SrMg3H8 (Pm-3m) | r²SCAN | heat of formation -0.20 eV/atom
Ba2CaI6 (P21/c) | r2SCAN+rVV10 | heat of formation -2.00 eV/atom
K2In7 (P-3m1) | r²SCAN | heat of formation -0.20 eV/atom
Fe$_{7}$Sb$_{10}$O$_{18}$Br$_{8}$ (P$\bar{1}$, No. 2) | r2SCAN+U+rVV10 | heat of formation -1.36 eV/atom
FeTh2N3 (Immm) | r²SCAN | heat of formation -1.44 eV/atom
Cs2Th2Se5 (Cmce) | r2SCAN+rVV10 | heat of formation -1.92 eV/atom
Mn$_{4}$CoNi$_{3}$Ge$_{4}$ (Pm, No. 6) | r²SCAN | heat of formation -0.28 eV/atom
Sr$_{3}$Cd$_{2}$Sb$_{4}$ (C2/m, No. 12) | r²SCAN | heat of formation -0.89 eV/atom
In$_{3}$AlN$_{4}$ (Cm, No. 8) | r²SCAN | heat of formation -0.41 eV/atom
Sr$_{2}$Sc$_{2}$O$_{5}$ (Ima2, No. 46) | r²SCAN | heat of formation -3.47 eV/atom
Ba$_{4}$Ir$_{3}$O$_{10}$ (Cmce, No. 64) | r²SCAN | heat of formation -1.97 eV/atom
Na2CuAs (Cmcm) | r2SCAN+rVV10 | heat of formation -0.45 eV/atom
Rb$_{4}$As$_{2}$S$_{5}$ (Cc, No. 9) | r2SCANh | heat of formation -0.99 eV/atom
LaNiAs$_{2}$ (I$\bar{4}$m2, No. 119) | r2SCAN+rVV10 | heat of formation -1.04 eV/atom
LiLa$_{12}$Co$_{6}$ (Im$\bar{3}$, No. 204) | r²SCAN | heat of formation 0.00 eV/atom
KCuTe (P63/mmc) | r²SCAN | heat of formation -0.71 eV/atom